According to GGA-PBE, the (11-20) facet of ZrBaPI in R3m, rhombohedral (8.1 Å thick film) (remark: doubtful: it includes the strain energy of another functional's geometry) has a surface energy of 0.40 J/m².

At the PBEsol+D3(BJ)-ATM level, Ga₄SbP₃ in P-43m, cubic shows a calculated band gap of 0.35 eV.

At the DFT-LDA level, a neutral Ti-on-Mn antisite in TiCo2Mn in Fm-3m (32-atom cell) shows a mean outward shift of the defect site's first shell of neighbours of -0.015 Å and a largest shift of a host atom of 0.058 Å.

According to PBE+D3(BJ), an I dopant on a Se site (site 2 of 2) in VW₃S₄Se₄ in P-6m2, hexagonal (25% I substitution) has a lattice constant a of 3.230 Å, a lattice constant c of 25.06 Å, a mean distance from the doped site to its 3 nearest neighbours of 2.818 Å and a change in volume per atom of 3.021 %.

According to r²SCAN, the (1 0 0) facet of hafnium silicon selenide in P4/nmm, tetragonal (3.6 Å thick film) has a calculated band gap of 0.00 eV.

At the PBE+D3(BJ) level, a neutral Mo-on-W antisite defect (site 1 of 2) in MoW₂NbS₈ in P3m1, trigonal (36-atom supercell) (remark: doubtful) shows a density of states within about 0.4 eV of the Fermi level of 0.189 states/eV per atom.

According to GGA-PBE, a C dopant on a N site (next to 2 Hf and 4 Ti) in Ti₄HfN₅ in C2/m, monoclinic (1-in-15 replacement) has a density of states within about 0.4 eV of the Fermi level of 0.398 states/eV per atom.

At the WC level, the (10-10) facet of Co₂FeSi₆ in P-3m1, trigonal (6.5 Å thick film) (remark: doubtful) shows a work function of 4.64 eV.